Crystal	Symmetry	Case	Method	Result
hexagonal Ti₂Al	P6₃/mmc	(101̄0) facet, 3.9 Å thick layer	HSE12s	calculated energy gap 0.00 eV
tetragonal FrCs₂NbO₄	I4̄2m	-	vdW-DF-cx	volume per atom 25.8 A^3/atom
monoclinic Cd₃Hg₃S₂Te₄	Pm	Cl_Te defect (site 3 of 4), 1 out of 8	r²SCAN	energy of substitution -0.49 eV
HCuOF	P21/c	Ag substituting for Cu, 1 in 8	r²SCAN	total spin magnetic moment of the cell 0.000 μB; largest on-site spin moment 0.721 μB